Computed values

| crystal | system | functional | remark | result |
|---|---|---|---|---|
| SiH(ads) → H(ads) + Si(ads) on Rh(211) with 20.6 Si atoms per nm² preadsorbed | slab cell with a surface area of 1.07 nm² | harmonic transition-state theory on rev-vdW-DF2 | this method missed its lab check on clean surfaces' barriers; the surface itself rearranges; the layer rearranges into a lower form than its reference; the layer has a lower arrangement that the search missed; the barrier may be too high, as the path starts above the reactants' lowest state; counts from the reactant's rearranged layer; the top may be too high, as its layer is in a higher form than the reactant's; a lower path, on which other bonds change too, may exist | log₁₀ of the forward rate constant k_f (s⁻¹) at 200 °C -0.1; log₁₀ of the forward rate constant k_f (s⁻¹) at 300 °C 2.2; log₁₀ of the forward rate constant k_f (s⁻¹) at 400 °C 3.8 |
| CHCHCCHO* + O* → CHCHCCO* + OH* on Ir(111) | - | harmonic transition-state theory on r²SCAN+rVV10//rev-vdW-DF2 | the same calculation in rev-vdW-DF2 missed its lab check on barriers | log10 of the forward reaction rate per site in s⁻¹ at unit coverages and 200 °C -7.3; log10 of the forward reaction rate per site in s⁻¹ at unit coverages and 300 °C -3.7; log10 of the forward reaction rate per site in s⁻¹ at unit coverages and 400 °C -1.2; common logarithm of the rate constant of the back reaction in s⁻¹ per site, at 300 °C and unit coverages -2.2 |
| elementary step PtI₂* → PtI* + I* on the Si-terminated (011) surface of PtSi (axes b < a < c) | - | harmonic transition-state theory on rev-vdW-DF2 | this method missed its lab check on barriers | log₁₀ of the forward rate constant k_f (s⁻¹) at 200 °C 10.2; log₁₀ of the forward rate constant k_f (s⁻¹) at 300 °C 10.7; log₁₀ of the forward rate constant k_f (s⁻¹) at 400 °C 10.9; common logarithm of the rate constant of the back reaction in s⁻¹ per site, at 300 °C and unit coverages 10.0 |
| the reaction C2H5* → CH3* + CH2* on Si-terminated hexagonal MoSi2(10-11) | - | harmonic transition-state theory on r²SCAN+rVV10//rev-vdW-DF2 | the same calculation in rev-vdW-DF2 missed its lab check on barriers | log₁₀ of the forward rate constant k_f (s⁻¹) at 200 °C -9.3; log₁₀ of the forward rate constant k_f (s⁻¹) at 300 °C -5.3; log₁₀ of the forward rate constant k_f (s⁻¹) at 400 °C -2.6; common logarithm of the rate constant of the back reaction in s⁻¹ per site, at 300 °C and unit coverages -8.9 |
| decomposition of surface-bound C₂H₆ to 2 surface-bound CH₃ fragments on the Mo(321) facet | - | harmonic transition-state theory on RPBE//rev-vdW-DF2 | the reactant is unbound in this method, so this means little | log₁₀ of the forward rate constant k_f (s⁻¹) at 200 °C -4.8; log₁₀ of the forward rate constant k_f (s⁻¹) at 300 °C -1.8; log₁₀ of the forward rate constant k_f (s⁻¹) at 400 °C 0.3 |
| reaction H2* → 2 H* on Ni/Si-terminated NiSi(111) precovered with 10.4 Si per nm² | slab cell with a surface area of 1.16 nm² | harmonic transition-state theory on r²SCAN+rVV10//rev-vdW-DF2 | the same calculation in rev-vdW-DF2 missed its lab check on clean surfaces' barriers | log₁₀ of the forward rate constant k_f (s⁻¹) at 200 °C 7.9; log₁₀ of the forward rate constant k_f (s⁻¹) at 300 °C 8.2; log₁₀ of the forward rate constant k_f (s⁻¹) at 400 °C 8.4; common logarithm of the rate constant of the back reaction in s⁻¹ per site, at 300 °C and unit coverages -3.3; log10 of the reactive sticking probability at 300 °C -3.4 |
| reaction RuO4* → RuO3* + O* on Al-terminated RuAl(100) precovered with 2.8 CH3CH(CH2)CH3 per nm² | slab cell with a surface area of 1.07 nm² | harmonic transition-state theory on optB88-vdW//rev-vdW-DF2 | the same calculation in rev-vdW-DF2 missed its lab check on clean surfaces' barriers; the surface itself rearranges; the layer rearranges into a higher form than its reference, and a lower one may exist; the barrier may be too high, as the path starts above the reactants' lowest state; no saddle, and the path may rise further; may be too fast, as any rise to the separated fragments isn't counted | log₁₀ of the forward rate constant k_f (s⁻¹) at 200 °C 4.4; log₁₀ of the forward rate constant k_f (s⁻¹) at 300 °C 6.0; log₁₀ of the forward rate constant k_f (s⁻¹) at 400 °C 7.1 |
| surface reaction CH₃CH(C)NCHCNCCH₂_ads → CH₃CH(C)NCHCNCCH_ads + H_ads on single-crystal Ni(111) | - | harmonic transition-state theory on optB88-vdW//rev-vdW-DF2 | the same calculation in rev-vdW-DF2 missed its lab check on barriers; close to its periodic image, so may depend on the cell's size | log₁₀ of the forward rate constant k_f (s⁻¹) at 200 °C 7.3; log₁₀ of the forward rate constant k_f (s⁻¹) at 300 °C 8.4; log₁₀ of the forward rate constant k_f (s⁻¹) at 400 °C 9.2; common logarithm of the rate constant of the back reaction in s⁻¹ per site, at 300 °C and unit coverages 6.5 |
| dissociation of adsorbed Ru(CH₂C(CH)CH₂) into Ru* and CH₂C(CH)CH₂* on Ru(0001) | - | harmonic transition-state theory on rev-vdW-DF2 | this method missed its lab check on barriers | log₁₀ of the forward rate constant k_f (s⁻¹) at 200 °C 5.8; log₁₀ of the forward rate constant k_f (s⁻¹) at 300 °C 7.1; log₁₀ of the forward rate constant k_f (s⁻¹) at 400 °C 8.0; common logarithm of the rate constant of the back reaction in s⁻¹ per site, at 300 °C and unit coverages 8.9 |
| H loss from adsorbed Mo(NH₂)I₄ to give Mo(NH)I₄* and H* on β-Mo₂N(001) with Mo/N termination | - | harmonic transition-state theory on r²SCAN+rVV10//rev-vdW-DF2 | the same calculation in rev-vdW-DF2 missed its lab check on barriers | log₁₀ of the forward rate constant k_f (s⁻¹) at 200 °C 1.4; log₁₀ of the forward rate constant k_f (s⁻¹) at 300 °C 3.5; log₁₀ of the forward rate constant k_f (s⁻¹) at 400 °C 5.0 |
| SiH₃F* -> SiH₃* + F* on RhSi(011) with the MnP structure, Si-terminated, in the b < a < c setting | - | harmonic transition-state theory on rev-vdW-DF2 | this method missed its lab check on barriers; only an estimate, as no saddle converged | log₁₀ of the forward rate constant k_f (s⁻¹) at 200 °C 11.3; log₁₀ of the forward rate constant k_f (s⁻¹) at 300 °C 11.6; log₁₀ of the forward rate constant k_f (s⁻¹) at 400 °C 11.8; common logarithm of the rate constant of the back reaction in s⁻¹ per site, at 300 °C and unit coverages 3.0; log10 of the reactive sticking probability at 300 °C -0.1 |
| the reaction CH2CH* → CH2* + CH* on Si-terminated NbSi2(10-12) | - | harmonic transition-state theory on r²SCAN+rVV10//rev-vdW-DF2 | the same calculation in rev-vdW-DF2 missed its lab check on barriers; the barrier may be far too high, as the path may not begin at the reactant's lowest pose | log₁₀ of the forward rate constant k_f (s⁻¹) at 200 °C 3.7; log₁₀ of the forward rate constant k_f (s⁻¹) at 300 °C 5.3; log₁₀ of the forward rate constant k_f (s⁻¹) at 400 °C 6.5; common logarithm of the rate constant of the back reaction in s⁻¹ per site, at 300 °C and unit coverages 2.0 |
| the reaction cyclo[C(CH2CH3)(SiCl3)CHCHCHCH]* → cyclo[C(CH2CH3)(SiCl2)CHCHCHCH]* + Cl* on Ni-terminated δ-Ni2Si(100) (axes b < a < c) | - | harmonic transition-state theory on rev-vdW-DF2 | this method missed its lab check on barriers | log₁₀ of the forward rate constant k_f (s⁻¹) at 200 °C 4.5; log₁₀ of the forward rate constant k_f (s⁻¹) at 300 °C 5.8; log₁₀ of the forward rate constant k_f (s⁻¹) at 400 °C 6.7; common logarithm of the rate constant of the back reaction in s⁻¹ per site, at 300 °C and unit coverages -5.6; log10 of the reactive sticking probability at 300 °C 0.0 |
| surface reaction CH₃CH₂CH₂C_ads → CH₃CH₂CHC_ads + H_ads on single-crystal Co(0001) | - | harmonic transition-state theory on optB88-vdW//rev-vdW-DF2 | the same calculation in rev-vdW-DF2 missed its lab check on barriers | log₁₀ of the forward rate constant k_f (s⁻¹) at 200 °C 7.5; log₁₀ of the forward rate constant k_f (s⁻¹) at 300 °C 8.4; log₁₀ of the forward rate constant k_f (s⁻¹) at 400 °C 9.1; common logarithm of the rate constant of the back reaction in s⁻¹ per site, at 300 °C and unit coverages 7.9 |
| elementary step CH₃CH₂C* + * → CH₃CHC* + H* on NiSi₂(111) with Si termination | - | harmonic transition-state theory on rev-vdW-DF2 | this method missed its lab check on barriers | log₁₀ of the forward rate constant k_f (s⁻¹) at 200 °C 5.9; log₁₀ of the forward rate constant k_f (s⁻¹) at 300 °C 7.2; log₁₀ of the forward rate constant k_f (s⁻¹) at 400 °C 8.1; common logarithm of the rate constant of the back reaction in s⁻¹ per site, at 300 °C and unit coverages 6.0 |
| reaction Al(CH₃)₃Cl* + Rh(CO)₂* → Al(CH₃)₂Cl* + Rh(CH₃)(CO)₂* on the Al/Rh-terminated RhAl(110) surface | - | harmonic transition-state theory on r²SCAN+rVV10//rev-vdW-DF2 | the same calculation in rev-vdW-DF2 missed its lab check on barriers; a pose with a barely broken bond is lower | log10 of the forward reaction rate per site in s⁻¹ at unit coverages and 200 °C 4.1; log10 of the forward reaction rate per site in s⁻¹ at unit coverages and 300 °C 5.8; log10 of the forward reaction rate per site in s⁻¹ at unit coverages and 400 °C 7.0 |
| the reaction PF3* → PF2* + F* on Ru/Si-terminated CsCl-type RuSi(110) | - | harmonic transition-state theory on r²SCAN+rVV10//rev-vdW-DF2 | the same calculation in rev-vdW-DF2 missed its lab check on barriers | log₁₀ of the forward rate constant k_f (s⁻¹) at 200 °C -1.5; log₁₀ of the forward rate constant k_f (s⁻¹) at 300 °C 1.0; log₁₀ of the forward rate constant k_f (s⁻¹) at 400 °C 2.7; common logarithm of the rate constant of the back reaction in s⁻¹ per site, at 300 °C and unit coverages 2.2; log10 of the reactive sticking probability at 300 °C -0.2 |
| Langmuir–Hinshelwood step Cl* + SiH₄* → SiH₃* + HCl* over silicon-terminated C49-TiSi₂(021) (a < c < b cell) | - | harmonic transition-state theory on rev-vdW-DF2 | this method missed its lab check on barriers; DFT didn't follow the whole path | log10 of the forward reaction rate per site in s⁻¹ at unit coverages and 200 °C 3.2; log10 of the forward reaction rate per site in s⁻¹ at unit coverages and 300 °C 4.9; log10 of the forward reaction rate per site in s⁻¹ at unit coverages and 400 °C 6.0; common logarithm of the rate constant of the back reaction in s⁻¹ per site, at 300 °C and unit coverages 8.6 |
| reaction Ti(N(CH3)2)3* → Ti(N(CH3)2)2* + N(CH3)2* on N/Ti-terminated TiN(100) | - | harmonic transition-state theory on r²SCAN+rVV10//rev-vdW-DF2 | the same calculation in rev-vdW-DF2 missed its lab check on barriers | log₁₀ of the forward rate constant k_f (s⁻¹) at 200 °C -3.3; log₁₀ of the forward rate constant k_f (s⁻¹) at 300 °C -0.3; log₁₀ of the forward rate constant k_f (s⁻¹) at 400 °C 1.7; common logarithm of the rate constant of the back reaction in s⁻¹ per site, at 300 °C and unit coverages 3.9 |
| loss of one H atom from adsorbed CH₃NCH₂ to the Al/Sc-terminated Al₃Sc(111) surface, leaving CH₃NCH* and H* | - | harmonic transition-state theory on RPBE//rev-vdW-DF2 | - | log₁₀ of the forward rate constant k_f (s⁻¹) at 200 °C 7.3; log₁₀ of the forward rate constant k_f (s⁻¹) at 300 °C 8.3; log₁₀ of the forward rate constant k_f (s⁻¹) at 400 °C 9.0; common logarithm of the rate constant of the back reaction in s⁻¹ per site, at 300 °C and unit coverages 8.5; log10 of the reactive sticking probability at 300 °C -0.6 |
| reaction Cu(dmap)2* + H* → Cu(dmap)* + Hdmap* on Al-terminated θ-CuAl2(001) | Hdmap: 1-dimethylamino-2-propanol, dmap: 1-dimethylamino-2-propoxide | harmonic transition-state theory on optB88-vdW//rev-vdW-DF2 | the same calculation in rev-vdW-DF2 missed its lab check on barriers; an earlier saddle may be higher | log10 of the forward reaction rate per site in s⁻¹ at unit coverages and 200 °C -2.2; log10 of the forward reaction rate per site in s⁻¹ at unit coverages and 300 °C 0.4; log10 of the forward reaction rate per site in s⁻¹ at unit coverages and 400 °C 2.3; common logarithm of the rate constant of the back reaction in s⁻¹ per site, at 300 °C and unit coverages 4.6 |
| decomposition of adsorbed Ta(NH₃)Cl₃ to adsorbed Ta(NH₂)Cl₃ and adsorbed H on the nitrogen-terminated (101̄1) face of ε-TaN | - | harmonic transition-state theory on r²SCAN+rVV10//rev-vdW-DF2 | the same calculation in rev-vdW-DF2 missed its lab check on barriers; further bonds break past the saddle | log₁₀ of the forward rate constant k_f (s⁻¹) at 200 °C 6.2; log₁₀ of the forward rate constant k_f (s⁻¹) at 300 °C 7.2; log₁₀ of the forward rate constant k_f (s⁻¹) at 400 °C 8.0; common logarithm of the rate constant of the back reaction in s⁻¹ per site, at 300 °C and unit coverages -4.7 |
| reaction AlH2(CH3CH(CH3)O)* → AlH(CH3CH(CH3)O)* + H* on Al-terminated γ-TiAl(110) | - | harmonic transition-state theory on r²SCAN+rVV10//rev-vdW-DF2 | the same calculation in rev-vdW-DF2 missed its lab check on barriers; the saddle has no imaginary mode on a rigid slab; the slab's lower magnetic state isn't used | log₁₀ of the forward rate constant k_f (s⁻¹) at 200 °C 12.5; log₁₀ of the forward rate constant k_f (s⁻¹) at 300 °C 12.5; log₁₀ of the forward rate constant k_f (s⁻¹) at 400 °C 12.5; common logarithm of the rate constant of the back reaction in s⁻¹ per site, at 300 °C and unit coverages 7.9; log10 of the reactive sticking probability at 300 °C 0.0 |